Computed values

Within r2SCAN on HSE06 geometries, the (Ga_In–O_i) defect complex in bixbyite In2O3 (charge +1, spin 1/2, on the In site with 6 O at a mean 2.19 Å, about C1 symmetry, nucleus: In with 6 O at 2.09 to 2.23 Å, 3.17 Å from the atom with the most spin) (remark: the isotropic part lacks core polarization) is found to have an isotropic ¹¹⁵In hyperfine coupling a of -27.6 MHz and an axial ¹¹⁵In hyperfine coupling b (A∥ = a + 2b) of 0.59 MHz.